PBE gives rock-salt zirconium mononitride (001) (film thickness 13.7 Å) (remark: doubtful: it includes the strain energy of another functional's geometry) a specific surface energy of 1.3 J m-2.
PBE+D3(BJ) gives Ga1 In1 Se1 Te1 (Cm) a formation energy per atom of -0.4 eV per atom.
PW91 gives hexagonal diamond silicon (101̄0) (P6₃/mmc) (H-passivated thin film, t = 9.9 Å) a theoretical smallest valence-to-conduction band gap at the same k-point of 0.818 eV. In the lab, bulk Si (phase not stated) shows a smallest direct gap of 3.4 eV (4.2 K, at the Γ point).
r2SCAN predicts that Co1 Ni2 Ru1 Si8 (R3̄m) has a theoretical E_gap of 0.0 eV.
PBE gives a (100) film of PdNiGe2 (about 9 Å thick (on the ordered crystal's own axes)) a work function φ of 4.4 eV.
PBE+D3(BJ) gives C1 Ge1 Si2 (Cm) an average DOS within approximately ±0.4 eV of the Fermi level of 0.124 states/eV per atom.
PBE predicts that Au1 Cr1 O2 (112̄0) (R3̄m) (film thickness 9.1 Å) has an ionisation energy of 4.4 eV.
PBEsol gives In₂O₃ (indium(III) oxide) (C2/c) a smallest interatomic separation of 2.059 Å.
WC predicts that Cl3 K1 Na2 (010) (Immm) (film thickness 14.8 Å) has a theoretical smallest valence-to-conduction band gap at the same k-point of 5.148 eV.
TPSS predicts that a neutral selenium vacancy in Mg1 Pb1 Se1 Te1 (R3m) (28-atom cell, μi = μi(pure element)) (remark: doubtful: it includes the strain energy of another functional's geometry) has a defect formation enthalpy ΔHf of 2.9 eV.
PET-MAD-S 1.6 (machine-learned potential) predicts that Al3 As2 Ga1 P1 Sb1 (Amm2) has a formation energy per atom of -0.5 eV per atom.
PBE gives Ge1 Si3 Ti2 (010) (P2/c) (film thickness 8.3 Å) a work function φ of 4.5 eV.